{"formula": "dried amorphous SiO2, with strained, exposed Si and 1.4 free OH per nm²", "case": "full inhibitor layer of butanethiol (bound by BuSH → C4H9S* + H*, opening a bond of the surface), 1.45 nm² cell, 0.7 molecules per nm²", "xc": "r²SCAN+rVV10", "remark": "one more molecule would fit; one patch of a glass that a learned potential made; sensitive to the site; the slab has a lower form", "fractional coverage based on van der Waals radii": 0.27, "maximum opening diameter [Å]": 7.6, "mean molecular height above the surface, measured to the topmost atom [Å]": 1.2}
{"formula": "clean Mo(110)", "case": "inhibitor layer of butylamine (bound by BuNH2 → C4H10N* + ½ H2), surface cell area 1.54 nm², 0.7 molecules nm⁻²", "xc": "r²SCAN+rVV10", "fractional coverage based on van der Waals radii": 0.20, "maximum opening diameter [Å]": 9.0, "mean molecular height above the surface, measured to the topmost atom [Å]": 5.0}
{"formula": "clean Ru(0001)", "case": "inhibitor layer of 1,2,4-triazole (bound by triazole → C2H3N3*), surface cell area 1.57 nm², 0.6 molecules nm⁻²", "xc": "r²SCAN+rVV10", "fractional coverage based on van der Waals radii": 0.17, "maximum opening diameter [Å]": 9.6, "mean molecular height above the surface, measured to the topmost atom [Å]": 3.6}
{"formula": "amorphous Al2O3 with 7.2 OH per 100 Å² of surface", "case": "full inhibitor layer of 1,3-dimethylimidazol-2-ylidene (bound by IMe → IMe*), surface cell area 1.11 nm², 0.9 molecules nm⁻²", "xc": "r²SCAN+rVV10", "remark": "one more molecule would fit; one patch of a glass that a learned potential made; the slab has a lower form", "fractional coverage based on van der Waals radii": 0.27, "maximum opening diameter [Å]": 7.6, "mean molecular height above the surface, measured to the topmost atom [Å]": 3.9}
{"formula": "clean W(110)", "case": "inhibitor layer of phenylphosphonic acid (bound by PhPO3H2 → PC6H6O3* + ½ H2), surface cell area 1.48 nm², 0.7 molecules nm⁻²", "xc": "r²SCAN+rVV10", "fractional coverage based on van der Waals radii": 0.31, "maximum opening diameter [Å]": 7.0, "mean molecular height above the surface, measured to the topmost atom [Å]": 4.6}